When the reaction TiCp2* + H* → Ti(Cp)* + CpH* on Si-terminated C49-TiSi2(021) (axes a < c < b) is calculated with optB88-vdW//rev-vdW-DF2 (remark: this method puts whole depositions too far uphill; the surface itself rearranges), the reaction energy (each species adsorbed separately) is -0.60 eV.

We ran RPBE//rev-vdW-DF2 on the reaction H2O* → OH* + H* on Rh(111) precovered with 1.9 (Cp) per nm² (1.57 nm² cell) (remark: not checked against measurements) and found that its reaction energy (each species adsorbed separately) is 0.28 eV.

When the reaction Hf(NH3)Cp2Cl* → Hf(NH3)Cp2* + Cl* on Hf/N-terminated HfN(100) is calculated with RPBE//rev-vdW-DF2 (remark: this method puts whole depositions too far uphill), the reaction energy (each species adsorbed separately) is -0.07 eV.

We ran rev-vdW-DF2 on the reaction cyclo[CH(SiH)CHCHCHCH]* → cyclo[CH(Si)CHCHCHCH]* + H* on Ni/Si-terminated NiSi(010) (axes b < a < c) (remark: not checked against measurements) and found that its reaction energy (each species adsorbed separately) is -0.01 eV.

We ran rev-vdW-DF2 on the reaction Al(N(CH3)2)2* + RuF5* → Al(N(CH3)2)2F* + RuF4* on Al/Ru-terminated RuAl(110) (remark: this method puts whole depositions too far uphill) and found that its reaction energy (each species adsorbed separately) is -2.09 eV.

When the reaction Ru(chd)(CO)3* → Ru(chd)(CO)2* + CO* on Ru(10-11) (chd: 1,3-cyclohexadiene) is calculated with RPBE//rev-vdW-DF2 (remark: this method puts whole depositions too far uphill), the reaction energy (each species adsorbed separately) is -0.86 eV.

We ran r2SCAN+rVV10//rev-vdW-DF2 on the reaction Zr(CH3CH(CH2)CH3)I3* + H* → ZrI3* + CH3CH(CH3)CH3* on Al-terminated D023-ZrAl3(110) (remark: this method puts whole depositions too far uphill) and found that its reaction energy (each species adsorbed separately) is 0.04 eV.

We ran r2SCAN+rVV10//rev-vdW-DF2 on the reaction CH3F* → CH3* + F* on Si-terminated ZrSi2(021) (axes c < a < b) (remark: not checked against measurements) and found that its reaction energy (each species adsorbed separately) is -2.90 eV.